Task: estimate the RPBE//rev-vdW-DF2 result for O adlayer on the Si-terminated Mo5Si3(110) surface (simulation cell of 1.01 nm² in the surface plane) (remark: not checked against measurements; the surface itself rearranges; lies above a mixture of thinner and denser layers in rev-vdW-DF2).
Answer: E_form per adsorbate (mean, 13.9 nm⁻², O2(g) reference) -2.82 eV and E_form per adsorbate (mean, 15.9 nm⁻², O2(g) reference) -2.84 eV

Task: estimate the PBEsol result for non-crystalline Ru2Al3 (rapidly cooled from the liquid state) (remark: a learned potential made the glass).
Answer: shortest Ru–Ru nearest-neighbor distance 2.39 Å, minimum Ru–Al interatomic distance 2.33 Å and shortest Al–Al nearest-neighbor distance 2.44 Å

Q: What does r2SCAN give for the (110) 180° DW in the tetragonal phase of PbTiO3 (ε_xx = ε_yy = +1%, polar axis along z) (remark: the same calculation in r2SCAN+rVV10 missed its lab check)?
A: The δ_DW (2ξ of tanh profile) is 2.4 Å.

Task: estimate the r²SCAN on r²SCAN+rVV10 geometries result for reacted OH (split into O (on Ti) and H2O (with OH from the slab, with no bond to the surface)) on TiN(111), with a full layer of O in the places of the next N, and H on one O in three (coverage 1.08 per nm²) (remark: an idealized termination; other products may be lower).
Answer: Φ_(surface+adsorbate) 4.32 eV

Task: estimate the scalar-relativistic r²SCAN result for an isolated pair of neutral I and Pt atoms (lowest electronic state found, spin-unrestricted).
Answer: excess of α over β electrons at an interatomic distance of 0.9 Å 1, excess of α over β electrons at an interatomic distance of 1 Å 1, excess of α over β electrons at an interatomic distance of 1.1 Å 1, excess of α over β electrons at an interatomic distance of 1.2 Å 1, excess of α over β electrons at an interatomic distance of 1.3 Å 1 and excess of α over β electrons at an interatomic distance of 1.4 Å 1

Task: estimate the ωB97M-V/SMD//B3LYP-D4 with no outer waters result for [MoCl2(OH)(H2O)3] dissolved in water (spin-3/2 octahedral complex).
Answer: Wiberg bond index (WBI) between Mo and Cl 0.53, Mo-OH bond order (Wiberg) 0.67, min. Mo–O(aqua) Wiberg bond order (WBO) 0.26 and largest Mo–O(water) Wiberg bond index 0.33

Q: What does ωB97M-V/C-PCM//B3LYP-D4 give for the attack of HF(aq) that breaks the Si–N bond of Si(NH2)2F-NHSiH3 (a cluster representing silicon nitride) (extra explicit waters: 6, etchant: 1 M, mechanism: associative) (remark: this method missed its lab check; the change with temperature is unreliable; probably overstates the barrier, as another protonated group would leave first; ωB97M-V's Si-N barriers are far below those from measured etch rates)?
A: The log10(k_Eyring/s⁻¹) per bond at 80 °C with 1 mol/L etchant is 4.3.

Task: estimate the HSE06 result for a complex of a nitrogen substitutional on oxygen and a silicon substitutional on hafnium in ZrHfO4 (Pc) (ordered alloy, lowest-energy configuration for each charge state) (remark: the supercell may bias an open shell's anisotropy; its two charges lie on unlike sites or axes; a charge isn't stable at this strain; not checked against measurements).
Answer: defect level E(+3/+2) − E_v, hydrostatic strain with ΔV/V₀ = -1.5% 2.263 eV and (+3/+2) charge transition level above the VBM at -1% strain under uniaxial stress along [100] 2.254 eV

Task: estimate the ωB97X-D3(BJ) result for the gas-phase oxidative addition Ru(dmbd)(CO)2 + CH3OH → RuH(CH3O)(dmbd)(CO)2 (dmbd: 2,3-dimethylbutadiene) (remark: a species has a lower, rearranged form; the path may end in a higher isomer of the product).
Answer: internuclear distance R(O-H) of the ruptured bond in the reaction product 3.69 Å, BO_Mayer(O–H) of the broken bond in the product 0.03, d(Ru–O) of the new bond in the product 2.12 Å, Mayer bond order between the newly bonded Ru and O atoms in the product 0.68, d(Ru–H) of the new bond in the product 1.61 Å and Mayer bond order between the newly bonded Ru and H atoms in the product 0.78

Q: What does rev-vdW-DF2 give for hydrogen interstitial in the subsurface region of Al3Ta(110) (Al-terminated) (7 H adatoms per cell (10.0 nm⁻²), the most weakly bound one moved to its preferred site between 2.15 and 5 Å deep while the rest remain adsorbed) (remark: this method missed its lab check on pure metals)?
A: The energy relative to the adsorbed state H* is 0.72 eV.

Q: What does r2SCAN give for the Σ11 (110)/(-7 -7 12)[1-10] asymmetric tilt grain boundary in bcc Mo?
A: The minimum Mo–Mo separation is 2.40 Å.

Q: What does rev-vdW-DF2//r²SCAN+rVV10 give for the reaction O-H* + Mo(NtBu)2(NMe2)2 → O-Mo(NtBu)2(NMe2)* + HNMe2 (Mo(NtBu)2(NMe2)2 = bis(tert-butylimido)bis(dimethylamido)molybdenum) at a full inhibitor layer of acetic acid (bound by AcOH + OH* → C2H3O2* + H2O; 3.4 per nm²) on a-SiO2 (4.1 OH/nm²) (lateral cell area: 1.45 nm²) (remark: not checked against measurements; an unconfirmed saddle; one patch of a glass that a learned potential made; the slab has a lower form)?
A: The apparent activation energy relative to the separated reactants is -0.08 eV and the activation energy E_a referenced to the adsorbed state is 0.69 eV.

Task: estimate the LDA result for rutile TiO2 ((101) film at +3% biaxial strain, space group P1, the ideal rutile cell's axes) (remark: not checked against measurements; undoped rutile TiO2 comes out much too soft).
Answer: polar displacement parallel to a averaged over titanium sites 0.001 Å, average Ti polar off-centering along b 0.001 Å, mean polar off-centring of titanium along the c axis 0.000 Å and ionic polarization P_ion (nominal charges) 0.4 μC cm⁻²

Task: estimate the PBEsol on r²SCAN geometries result for substitutional Ga on the Ti site in amorphous Ti42C17N41 (averaged over sites) (remark: not checked against measurements; a learned potential made the glass; some hops end in hardly any well; sites were chosen for an easy hop of the host's atom).
Answer: ΔE‡ for the hop into a neighboring Ti vacancy 0.65 eV

Q: What does harmonic transition-state theory on rev-vdW-DF2 give for scission of surface-bound CCC(C)CCHCO into surface-bound CHCC(C)CC and CO on Ru(10-11) (remark: this method missed its lab check on barriers)?
A: The log10 of the rate constant of the forward reaction in s⁻¹ at 200 °C is 7.2, the log10 of the rate constant of the forward reaction in s⁻¹ at 300 °C is 8.5, the log10 of the rate constant of the forward reaction in s⁻¹ at 400 °C is 9.3 and the log10 of the site-normalized backward rate constant in s⁻¹ at unit coverages, 300 °C is 0.3.

Task: estimate the PBEsol on HSE06 geometries result for a complex of a silicon-on-nitrogen antisite and a nitrogen vacancy in beta-Si3N4 (charge +1, spin 1/2, on the N site with 3 Si at a mean 1.73 Å and the N site with 3 Si at a mean 1.74 Å, about C1 symmetry, nucleus: N with 3 Si at 1.71 to 1.73 Å, 1.73 Å from the atom with the most spin).
Answer: ¹⁴N isotropic hyperfine coupling constant 17.8 MHz, dipolar hyperfine coupling T of ¹⁴N (A∥ = A_iso + 2T) 2.35 MHz, ¹⁴N nuclear quadrupole coupling constant -1.98 MHz and Voronoi spin population of the atom 0.050 electrons